According to RPBE, Re diffusion along the (10-11)[1-210] symmetric tilt grain boundary in hcp Ru (remark: the same calculation in r2SCAN missed its lab check) has a migration barrier of the pair of substitutional Re and a vacancy on Ru sites (along [1-210]) of 1.84 eV and a migration barrier of the pair of substitutional Re and a vacancy on Ru sites (along [10-1-2]) of 2.42 eV.